Simulation summary

According to rev-vdW-DF2, dicobalt hexacarbonyl tert-butylacetylene adsorbed on bare cubic TaN(100), distorted (molecular adsorbate, areal density 0.65 nm⁻²) (remark: partly dissociated, with a bond stretched by over 18%; the thin slab distorts; the surface is metastable, as it has a lower form) has a closest bonding distance of adsorbate O to surface Ta of 2.13 Å.